Calculated properties

[PBEsol] In2GaAlN4 (space group I-4), Ti substituting for In (site 2 of 2), 1 in 8: theoretical largest eigenvalue gap in the neighborhood of the Fermi level = 1.250 eV, theoretical energy of the lowest unoccupied state relative to the highest occupied state = 0.000 eV
[rSCAN] triclinic ordered Ge0.3Si0.7 (space group #1) (remark: doubtful: the k-points may have missed a band edge, or a crossing of bands): theoretical largest eigenvalue gap in the neighborhood of the Fermi level = 0.792 eV, theoretical energy of the lowest unoccupied state relative to the highest occupied state = 0.792 eV; vs measured: Ge0.3Si0.7 (alloy, amorphous): optical gap = 1.55 eV (film, hydrogenated (a-Si1-xGex:H), glow discharge)